| crystal | case | theory | result |
|---|---|---|---|
| reactant complex of the gas-phase reaction CoCp(CO) + SiH3NHSiH3 → CoH(N(SiH3)2)Cp(CO) | triplet; second reactant: a molecular model of an imide bridge; surface modeled: silicon nitride | ωB97X-D3(BJ) | S$_{rel}$ (298 K, 1 bar, separated reactants as zero) -173.7 J/(mol K); Co···Si separation in the additional bonding contact between the reactants 2.60 Å; Co-Si Mayer bond order (extra bond between the reactants) 0.23; Co···H separation in the additional bonding contact between the reactants 1.95 Å; Co-H Mayer bond order (extra bond between the reactants) 0.17; total Hirshfeld charge of the reactant 1 fragment -0.13 e |
| the reactant complex of the gas-phase abstraction Ir(MeCp)(chd) + H → Ir(cyclo[C(CH2)CHCHCHCH])(chd) + H2 | doublet; chd: 1,3-cyclohexadiene | ωB97X-D3(BJ) | S$_{rel}$ (298 K, 1 bar, separated reactants as zero) -52.9 J/(mol K); total Hirshfeld charge of the reactant 1 fragment -0.01 e; total spin population on the atoms of the first reactant 0.01 |